Task: estimate the r2SCAN result for AgNOF4 (P21/m).
Answer: formation enthalpy -0.91 eV/atom

Q: What does r2SCAN give for LaAg2InO4 (P-3) (no spin)?
A: The formation enthalpy is -1.76 eV/atom.

Task: estimate the r2SCAN result for YBaGe$_{2}$ (P2$_{1}$/c).
Answer: formation enthalpy -0.79 eV/atom

Q: What does r2SCAN give for MoCrYN$_{4}$ (Pnma)?
A: The formation enthalpy is -1.00 eV/atom.

Task: estimate the r2SCAN result for NbZnF$_{6}$ (P4$_{2}$/m).
Answer: formation enthalpy -2.91 eV/atom

Task: estimate the r2SCAN+rVV10 result for Ni2Ir2S5 (I-4).
Answer: formation enthalpy -0.51 eV/atom

Task: estimate the r2SCAN result for Fe$_{2}$CuCsSe$_{4}$ (Pma2).
Answer: formation enthalpy -0.68 eV/atom

Q: What does r2SCAN give for NbTi$_{2}$Na$_{2}$Te$_{5}$ (Pmm2)?
A: The formation enthalpy is -0.84 eV/atom.

Q: What does HSE06+D3 give for IrV2O7 (Pa-3)?
A: The formation enthalpy is -1.73 eV/atom.

Task: estimate the r2SCAN+U result for manganese pyroantimonate (Fd$\bar{3}$m).
Answer: formation enthalpy -1.80 eV/atom

Task: estimate the r2SCAN result for VTiTbN$_{4}$ (Pnma).
Answer: formation enthalpy -1.53 eV/atom

Q: What does r2SCANh give for MgB$_{12}$H$_{9}$ (P$\bar{3}$m1)?
A: The formation enthalpy is -0.28 eV/atom.

Task: estimate the r2SCAN result for PtIrMn$_{2}$ (P4/mmm).
Answer: formation enthalpy -0.57 eV/atom

Experimentally, FeSe (P63/mmc) has a formation enthalpy of -75 kJ/mol (NiAs type, 298 K).
Q: What does r2SCAN+rVV10 give for hexagonal FeSe (P63/mmc)?
A: The formation enthalpy is -0.26 eV/atom.

Task: estimate the r2SCAN+rVV10 result for Ca$_{5}$P$_{3}$ (Pnma).
Answer: formation enthalpy -1.25 eV/atom

Task: estimate the r2SCAN+rVV10 result for IrO$_{7}$N$_{2}$ (P4$_{1}$).
Answer: formation enthalpy -0.37 eV/atom